First-principles data

Crystal & Symmetry & Case & Method & Calculated energy band gap [eV] \\
\hline
AgAuK2P2Rb2 & Pm, no. 6 & - & r2SCAN & 1.3 \\
Hg2SiTe4 & P1, no. 1 & - & HSE06 & 1.1 \\
CuFeSi & Cmcm, no. 63 & at 4 GPa & HSE06 & 0.0 \\
O6ScY3 & R3, no. 146 & - & PBEsol & 4.5 \\
AgCuK2Te2 & P-6m2, no. 187 & - & mBEEF & 0.7 \\
Se2Sn2TiZr & P4mm, no. 99 & - & N12 & 0.0 \\
AlAs2GaN4 & I-4, no. 82 & keeping the AlIn2GaN4 lattice & revTPSS & 0.0 \\
Ag4Al3Co & R3m, no. 160 & magnetic ordering: ferromagnetic & N12 & 0.0 \\
Sr3Ge2O7 & I4/mmm & - & HSE06 & 3.3 \\
Ca2PbCl6 & P-31m & -0.75% biaxial strain in the (0001) plane & PBEsol+D3(BJ) & 4.0 \\
CdGa3 & Cmmm, no. 65 & +2% axial strain in the [010] direction & PBEsol+D3 & 0.0 \\
C3Hf2NV2 & R-3m, no. 166 & - & HISS & 0.0 \\